r2SCAN ΔSCF on r2SCAN+rVV10 geometries predicts that a C atom (bonded to 2 H, O and C) of intact adsorbed EtOH on amorphous Al₂O₃ bearing 7.2 fluorine atoms per square nanometer (θ = 0.90 nm⁻²) (remark: its lab check passed, but had no case like this; one small patch, and a learned potential made the glass; the surface is metastable, as it has a lower form) has an E_B(C 1s) (adsorbate-free surface E_vac = 0, calibrated to one experimental line) of 293.55 eV.